Calculated properties

r2SCAN with semicore states predicts that an O atom (bonded to 1 In, 1 Ga and 1 Zn at 1.84 to 2.15 Å) in In-Ga-Zn oxide (amorphous, 1:3:2 metal atomic ratio) (pristine, quenched model 6) (remark: such values missed their lab check; a learned potential made the glass) has a quadrupole coupling C_Q of ¹⁷O of 3.95 MHz.
LAK on r2SCAN geometries predicts that an O atom (bonded to 2 In and 2 Zn; 3.96 Å from the defect) at two interstitial H from a split H2 (charge 0; as one H on metal and a hydroxyl; the metals nearest to either H are Zn at 1.6 Å, Ga at 2.4 Å, Zn at 2.5 Å, Ga at 2.6 Å and Zn at 2.7 Å) in a-InGaZnO4 at a low density of 5.53 g/cm³ (remark: such values missed their lab check; a learned potential made the glass) has a quadrupole coupling C_Q of ¹⁷O of 1.52 MHz.
HSE06 on r2SCAN geometries gives an O atom (bonded to 3 In and 1 Zn; 3.83 Å from the defect) at interstitial H (charge +1; as a hydroxyl; nearest metals Zn at 2.3 Å, Zn at 2.4 Å, In at 2.6 Å, In at 2.8 Å and In at 2.9 Å) in amorphous In-Zn oxide (In:Zn = 1:3) (remark: such values missed their lab check; a learned potential made the glass) a quadrupole coupling C_Q of ¹⁷O of 2.29 MHz.
HSE06 on r2SCAN geometries gives an O atom (bonded to 2 In, 1 Ga and 1 Zn; 3.65 Å from the defect) at an O vacancy (charge +2; the missing O was bonded to 2 In and 1 Ga; nearest metals In at 2.5 Å, Ga at 2.6 Å, In at 2.6 Å, In at 3.2 Å and In at 3.5 Å) in In-Ga-Zn oxide (amorphous, 4:1:1 metal atomic ratio) (remark: such values missed their lab check; a learned potential made the glass; the sign means little, as η is near 1) a quadrupole coupling C_Q of ¹⁷O of 1.71 MHz.
LAK on r2SCAN geometries gives an O atom (neighbours Ga at 1.77 Å (which has 4 O), Ga at 1.78 Å (4 O); 2.34 Å from the defect) at interstitial H (charge -1; as H on metal; nearest metals In at 1.7 Å, Ga at 2.3 Å, Ga at 2.7 Å, Ga at 2.9 Å and Ga at 3.0 Å) in a-InGaO (In:Ga = 1:5) (remark: such values missed their lab check; a learned potential made the glass; usually not the lowest form at this charge; includes a lasting rearrangement of the glass; the sign means little, as η is near 1) a quadrupole coupling C_Q of ¹⁷O of 4.40 MHz and a field-gradient asymmetry η of 0.99.
HSE06 on r2SCAN geometries gives an O atom (bonded to 3 Ga; 3.22 Å from the defect) at an O vacancy (charge +2; the missing O was bonded to 3 Ga; nearest metals Ga at 1.9 Å, Ga at 2.2 Å, Ga at 2.9 Å, Ga at 3.0 Å and Ga at 3.2 Å) in Ga2O3 (amorphous) (remark: such values missed their lab check; a learned potential made the glass; includes a lasting rearrangement of the glass) a quadrupole coupling C_Q of ¹⁷O of 6.39 MHz.
LAK on r2SCAN geometries gives an O atom (neighbours Ga at 1.89 Å (which has 5 O), Ga at 1.96 Å (5 O), In at 2.33 Å (5 O), In at 2.64 Å (6 O); 2.73 Å from the defect) at interstitial H (charge -1; as H on metal; nearest metals In at 1.9 Å, In at 2.2 Å, In at 2.7 Å, In at 2.8 Å and Ga at 2.9 Å) in In-Ga-Zn oxide (amorphous, 3:2:1 metal atomic ratio) (remark: such values missed their lab check; a learned potential made the glass; usually not the lowest form at this charge) a quadrupole coupling C_Q of ¹⁷O of 3.34 MHz and a field-gradient asymmetry η of 0.51.
r2SCAN with semicore states predicts that an O atom (bonded to 2 Ga and 1 Zn at 1.82 to 2.08 Å) in amorphous In-Ga-Zn oxide (In:Ga:Zn = 1:4:1) (defect-free, quenched sample 7) (remark: such values missed their lab check; a learned potential made the glass) has a quadrupole coupling C_Q of ¹⁷O of 4.70 MHz.
r2SCAN gives an O atom (bonded to 4 In; to 3 In without the defect; 3.33 Å from the defect) at an O vacancy (charge +2; the missing O was bonded to 3 In; nearest metals In at 2.2 Å, In at 2.3 Å, In at 2.4 Å, In at 3.1 Å and In at 3.2 Å) in In2O3 (amorphous) (remark: such values missed their lab check; a learned potential made the glass) a quadrupole coupling C_Q of ¹⁷O of 2.34 MHz and a field-gradient asymmetry η of 0.60.
r2SCAN with semicore states predicts that an O atom (bonded to 4 In at 2.11 to 2.35 Å) in a-InGaO (In:Ga = 1:1) (pristine, quenched model 7) (remark: such values missed their lab check; a learned potential made the glass) has a quadrupole coupling C_Q of ¹⁷O of 1.50 MHz.
LAK on r2SCAN geometries predicts that an O atom (bonded to 1 In, 1 Ga and 1 Zn at 1.82 to 2.12 Å) in In-Ga-Zn oxide (amorphous, 2:1:3 metal atomic ratio) (pristine, quenched model 7) (remark: such values missed their lab check; a learned potential made the glass) has a quadrupole coupling C_Q of ¹⁷O of 5.13 MHz.
HSE06 on r2SCAN geometries predicts that an O atom (bonded to 1 In, 1 Ga and 1 Zn; 2.78 Å from the defect) at an O vacancy holding one H (charge +1; as H on metal; the missing O was bonded to 1 In, 1 Ga and 2 Zn; nearest metals Ga at 1.8 Å, Zn at 2.2 Å, In at 2.5 Å, Zn at 2.9 Å and Ga at 3.2 Å) in In-Ga-Zn oxide (amorphous, 1:1:2 metal atomic ratio) (remark: such values missed their lab check; a learned potential made the glass) has a quadrupole coupling C_Q of ¹⁷O of 3.70 MHz.
r2SCAN with semicore states gives an O atom (bonded to 1 In and 2 Ga at 1.79 to 2.08 Å) in a-InGaO (In:Ga = 1:2) (pristine, quenched model 7) (remark: such values missed their lab check; a learned potential made the glass) a quadrupole coupling C_Q of ¹⁷O of 5.43 MHz.
HSE06 on r2SCAN geometries predicts that an O atom (bonded to 3 In and 1 Zn; 2.79 Å from the defect) at two interstitial H from a split H2 (charge 0; as one H on metal and a hydroxyl; the metals nearest to either H are Zn at 1.6 Å, Zn at 2.4 Å, In at 2.5 Å, Zn at 2.6 Å and In at 2.7 Å) in a-InZnO (In:Zn = 2:1) (remark: such values missed their lab check; a learned potential made the glass) has a quadrupole coupling C_Q of ¹⁷O of 3.97 MHz.
HSE06 on r2SCAN geometries predicts that an O atom (bonded to 3 In; 2.44 Å from the defect) at interstitial H (charge -1; as H on metal; nearest metals Zn at 1.6 Å, In at 1.9 Å, In at 2.3 Å, Zn at 3.0 Å and Zn at 3.5 Å) in In-Ga-Zn oxide (amorphous, 3:1:1 metal atomic ratio) (remark: such values missed their lab check; a learned potential made the glass; usually not the lowest form at this charge) has a quadrupole coupling C_Q of ¹⁷O of 3.89 MHz.
LAK on r2SCAN geometries predicts that an O atom (bonded to 2 Ga and 1 Zn; 3.98 Å from the defect) at an O vacancy (charge +2; the missing O was bonded to 1 Ga and 3 Zn; nearest metals Ga at 2.1 Å, Zn at 2.2 Å, Zn at 2.3 Å, Zn at 2.4 Å and Zn at 3.7 Å) in a-GaZnO (Ga:Zn = 1:1) (remark: such values missed their lab check; a learned potential made the glass) has a quadrupole coupling C_Q of ¹⁷O of 4.99 MHz.
r2SCAN predicts that an O atom (bonded to 1 In and 3 Zn; 3.10 Å from the defect) at an O vacancy (charge +2; the missing O was bonded to 2 In and 2 Zn; nearest metals In at 2.2 Å, Zn at 2.5 Å, Zn at 2.5 Å, Zn at 2.9 Å and Zn at 3.2 Å) in In-Ga-Zn oxide (amorphous, 5:1:6 metal atomic ratio) (remark: such values missed their lab check; a learned potential made the glass; includes a lasting rearrangement of the glass) has a quadrupole coupling C_Q of ¹⁷O of -1.99 MHz and a field-gradient asymmetry η of 0.70.
HSE06 on r2SCAN geometries gives an O atom (bonded to 3 In and 1 Ga; 2.60 Å from the defect) at an O vacancy holding one H (charge -1; as H on metal; the missing O was bonded to 3 In and 1 Ga; nearest metals Ga at 1.7 Å, In at 1.9 Å, In at 2.4 Å, In at 2.5 Å and In at 3.6 Å) in a-InGaO (In:Ga = 3:1) (remark: such values missed their lab check; a learned potential made the glass; it may ionize in a larger cell; metals trap two of the electrons, and in HSE06 such forms are almost never as stable as charge +1) a quadrupole coupling C_Q of ¹⁷O of 1.86 MHz.
LAK on r2SCAN geometries gives an O atom (bonded to 1 In and 3 Zn; 3.59 Å from the defect) at an O vacancy with one H 3.7 Å away (charge +1; as H on metal; the missing O was bonded to 3 In and 1 Zn; the metals nearest to the vacant site are Zn at 1.6 Å, In at 2.1 Å, In at 2.6 Å, Zn at 3.0 Å and In at 3.0 Å) in In-Ga-Zn oxide (amorphous, 5:1:3 metal atomic ratio) (remark: such values missed their lab check; a learned potential made the glass) a quadrupole coupling C_Q of ¹⁷O of 2.65 MHz.
r2SCAN with semicore states predicts that an O atom (bonded to 2 In and 2 Zn at 1.97 to 2.22 Å) in a-InZnO (In:Zn = 1:2) (pristine, quenched model 4) (remark: such values missed their lab check; a learned potential made the glass) has a quadrupole coupling C_Q of ¹⁷O of -1.20 MHz.
LAK on r2SCAN geometries gives an O atom (bonded to 2 In and 2 Zn; 3.66 Å from the defect) at interstitial H (charge +1; as a hydroxyl; nearest metals Zn at 2.3 Å, Zn at 2.4 Å, Zn at 2.8 Å, Zn at 2.8 Å and Zn at 2.8 Å) in a-InZnO (In:Zn = 1:5) (remark: such values missed their lab check; a learned potential made the glass) a quadrupole coupling C_Q of ¹⁷O of -1.78 MHz.
r2SCAN gives an O atom (bonded to 3 Ga; 3.23 Å from the defect) at an O vacancy with one H 2.2 Å away (charge -1; as H on metal; the missing O was bonded to 2 Ga and 1 Zn; the metals nearest to the vacant site are Ga at 1.6 Å, Ga at 1.7 Å, Zn at 2.4 Å, Ga at 3.0 Å and Ga at 3.1 Å) in a-GaZnO (Ga:Zn = 5:1) (remark: such values missed their lab check; a learned potential made the glass; metals trap two of the electrons) a quadrupole coupling C_Q of ¹⁷O of 5.41 MHz and a field-gradient asymmetry η of 0.38.